Calculated properties

Task: estimate the LDA result for a sheet of alpha-SnO (P4/nmm) (3 layers).
Answer: cleavage energy 0.57 J m-2

Task: estimate the r2SCAN+rVV10 result for a sheet of rhombohedral tungsten disulfide (layer number N = 1).
Answer: cleavage energy 0.35 J m-2